## Ca2ScPd4Ge3 (P-4m2, tetragonal)
DFT-HSE06 results
density of states within about 0.4 eV of the Fermi level: 0.415 states/eV per atom
shear modulus (Hill average): 27.83 GPa
Young's modulus (Hill average): 75.81 GPa
elastic constant C11: 126.4 GPa
elastic constant C12: 50.80 GPa
elastic constant C13: 89.72 GPa

## MoPt2Ge3 (Pmc21, orthorhombic)
DFT-r2SCAN results
density of states within about 0.4 eV of the Fermi level: 0.233 states/eV per atom

## TiNbAl2 (I-4m2, tetragonal)
DFT-HSE06 results
density of states within about 0.4 eV of the Fermi level: 0.476 states/eV per atom

## Ta2NbMoSe8 (Imm2, orthorhombic), Br-for-Se substitution (site 4 of 4), 1/16 substitution
MGGAC results
remark: doubtful: the cells may differ in a second way, such as a distortion that only some of them made, so their differences needn't come from the stated change
density of states within about 0.4 eV of the Fermi level: 0.465 states/eV per atom

## Rh3Sn7 (Im-3m, cubic)
DFT-HSE06 results
density of states within about 0.4 eV of the Fermi level: 0.290 states/eV per atom

## Ti2CSb (R-3m, rhombohedral)
DFT-PBEsol results
density of states within about 0.4 eV of the Fermi level: 0.804 states/eV per atom

## MnAu4Al2 (I4/mmm, tetragonal), neutral native Mn interstitial, supercell size: 28 atoms
DFT (LDA) results
density of states within about 0.4 eV of the Fermi level: 0.494 states/eV per atom
spin polarisation near the Fermi level: -7.49 %
net spin moment of the cell: 3.824 μB
largest spin moment on one atom: 3.712 μB

## famatinite Cu3SbS4, Bi-for-S substitution, 1/16 substitution
r2SCAN+SOC results
density of states within about 0.4 eV of the Fermi level: 0.305 states/eV per atom

## RhSb3Se4S4 (C2/m, monoclinic)
LAK results
density of states within about 0.4 eV of the Fermi level: 0.364 states/eV per atom

## TaNbMo2C2 (P3m1, trigonal)
HSE12s results
density of states within about 0.4 eV of the Fermi level: 0.305 states/eV per atom

## TiAg5 (P4/mmm)
mBEEF results
density of states within about 0.4 eV of the Fermi level: 0.627 states/eV per atom

## Zr2FeSi2 (C2/m, monoclinic)
EV93 results
density of states within about 0.4 eV of the Fermi level: 0.621 states/eV per atom

## NiV2Se6 (C2/m, monoclinic), As-for-Se substitution (site 2 of 3), 1/18 substitution
r2SCAN+SOC results
density of states within about 0.4 eV of the Fermi level: 0.371 states/eV per atom

## Y5SiSe5 (P-1, triclinic)
DFT-HSE06 results
density of states within about 0.4 eV of the Fermi level: 0.190 states/eV per atom

## CoGa5 (I4/mcm, tetragonal)
DFT-r2SCAN results
density of states within about 0.4 eV of the Fermi level: 0.327 states/eV per atom

## Cs4La4Bi4SeS (Cmmm, orthorhombic)
DFT-HSE06 results
density of states within about 0.4 eV of the Fermi level: 0.317 states/eV per atom

## MgNb2Ir3 (P4/mmm), neutral Nb-on-Mg antisite, 24-atom cell
v2-sregTM results
density of states within about 0.4 eV of the Fermi level: 0.701 states/eV per atom

## TaW8 (I4/mmm), neutral W vacancy (next to 2 Ta and 6 W), 27-atom cell
r2SCAN+D3(BJ)-ATM results
remark: doubtful
density of states within about 0.4 eV of the Fermi level: 0.510 states/eV per atom

## Cu8In3Sn (Cm, monoclinic)
HISS results
density of states within about 0.4 eV of the Fermi level: 0.146 states/eV per atom

## Sb8Te3 (C2/m), S substituting for Te (6-fold site), 1 in 9
OFR2 results
remark: doubtful
density of states within about 0.4 eV of the Fermi level: 0.180 states/eV per atom

## Hf3Ru4Al (R-3m, rhombohedral)
r2SCAN+SOC results
density of states within about 0.4 eV of the Fermi level: 0.402 states/eV per atom

## Rh2Ga5 (P-1, triclinic), neutral B interstitial defect, supercell size: 28 atoms
HISS results
density of states within about 0.4 eV of the Fermi level: 0.197 states/eV per atom

## Pd3NiSe8 (C2/m)
r2SCAN-L results
density of states within about 0.4 eV of the Fermi level: 0.420 states/eV per atom

## Rh5Co7 (P3m1)
DFT-PBEsol results
density of states within about 0.4 eV of the Fermi level: 1.218 states/eV per atom
spin polarisation near the Fermi level: -10.47 %
largest spin moment on one atom: 1.892 μB